| crystal | symmetry | case | theory | static dielectric constant | expt. |
|---|---|---|---|---|---|
| Ca₂LaNbO₆ | R3 | at p = 16 GPa | DFT (PBEsol) | 17 | Ca(La0.5Nb0.5)O3 (alloy, perovskite, P21/c) at ambient pressure: static permittivity 23 (ceramic, microwave frequency) |